Calculated properties

Crystal	Symmetry	Theory	Result
SrCa2RhO6	No. 14	DFT-r2SCAN	average atomic basin volume of strontium from Bader analysis 16.2 Å3; average atomic basin volume of calcium from Bader analysis 12.1 Å3; average atomic basin volume of rhodium from Bader analysis 9.6 Å3; average atomic basin volume of oxygen from Bader analysis 14.2 Å3
AgSn3Se6	No. 146	r2SCAN+rVV10	ρλ product along the least favorable axis 81.2 ×10⁻¹⁶ Ω m²